Computed values

PET-OMAD-S (machine-learned potential) gives Ta3NbC4 (space group Pm-3m, no. 221) a mean atomic volume of 11.0 Å3/atom.
PBEsol gives SnCSi4 (space group P1) a mean atomic volume of 18.0 Å3/atom.